[r²SCAN on HSE06 geometries] 2H-aluminium nitride, substitutional Os on the Al site (Os_Al), charge -2, spin 3/2, about C3v symmetry, nucleus: N with 4 Al at 1.87 to 1.91 Å, 3.51 Å from the atom with the most spin, mean of 6 alike (remark: in a test radical the isotropic part was over 25% off the all-electron value): isotropic hyperfine parameter A_iso of ¹⁴N = 1.84 MHz, nitrogen-14 anisotropic hyperfine parameter (A∥ − a)/2 = 0.32 MHz
[PBEsol on HSE06 geometries] BN in F-43m, Mg on B's site next to Mg on B's site, charge 0, spin 1, about C2v symmetry, nucleus: N with 3 B at 1.50 to 1.51 Å and 1 Mg at 1.81 Å, 3.05 Å from the atom with the most spin, mean of 4 alike (remark: probably depends on the cell's size; a mean over unlike nuclei or directions): isotropic hyperfine parameter A_iso of ¹⁴N = 0.85 MHz, nitrogen-14 anisotropic hyperfine parameter (A∥ − a)/2 = 1.79 MHz, e²Qq/h (¹⁴N) = -2.56 MHz, net spin within the atom's Voronoi cell = 0.068 electrons